Computed values

Formula  Space group  System  Theory  Remark  Result
Sr₂CaRuO₆  #87  -  r2SCAN+SOC  -  magnetic moment 0.20 Bohr magnetons per atom
cubic sodium metaniobate  -  P = 2 GPa  PBEsol  without LO-TO splitting  highest-frequency Γ mode without LO–TO splitting 550 cm-1
RaSb₂O₆  #162  -  r2SCAN  -  cell volume per atom 16.4 Å³ per atom
TiCo₂Ge  #131  -  PBEsol  -  theoretical band gap 0.00 eV
Li₂Lu₂Pd₂SnSi  #160  -  r2SCAN  -  cell volume per atom 17.0 Å³ per atom
Tl₂Ga₂S₃Te  #6  -  r2SCAN  -  formation energy per atom -0.37 eV/atom
Co₄Ni  #71  -1.6% equibiaxial strain in (100)  PBEsol  -  mean density of states in a window of roughly ±0.2 eV centred on EF 1.075 states/eV per atom; electron spin polarization in an energy window around EF -71.89 %; largest local magnetic moment (spin contribution) 1.605 μ_B; strain energy per atom 8.191 meV per atom; average in-plane stress (tensile positive) -7.975 GPa
Sc₆SnGeSe₄  #12  lattice parameters set to Sc₆SnGeS₄ values  r2SCAN  -  mean distance to the closest neighbouring atom 2.663 Å; average distance from the Se site to its 6 nearest neighbors 2.685 Å